First-principles data

compound	case	functional	remark	shortest Si–Si bond [Å]	longest Si–Si bond length [Å]	Si(surface)-O(adsorbate) bond distance [Å]
bare Si(100), with buckled dimers (p(2×2))	surface Si atom (bonded to 3 Si, and to O of the adsorbate; 0.3 Å below the adsorbate-free surface's top heavy atom) beside reacted HCOOH (split into CHO2 (on Si) and H (on Si)), coverage 0.85 per nm²	r²SCAN+rVV10	other products may be lower	2.35	2.41	1.72